Calculations on CoNiAl2 (Pm) with PBE yield a density of states within about 0.4 eV of the Fermi level of 0.545 states/eV per atom, a spin polarisation near the Fermi level of 3.00 %, a largest spin moment on one atom of 0.476 μB and an energy relative to the P2/m order of 2.325 meV/atom.
Calculations on WTiSi2 (R-3m, #166) with PBE yield a formation energy of 0.00 eV/atom.
Calculations on NaCuF2 (P4/mmm, #123) with PET-MAD-S 1.6 (machine-learned potential) yield a bulk modulus of 74 GPa.
Calculations on zinc metasilicate (ZnSiO3) (Ibam, #72) (-1.2% strain applied along the [001] axis) with PBE yield a mean electron effective mass of 0.46 m_e.